{"formula": "ZrAuCu", "sg": "P-6m2", "case": "Pd_{Au} center, 16.7% Pd", "xc": "TM", "electronic density of states near the Fermi level (within about 0.4 eV) [states/eV per atom]": 0.687}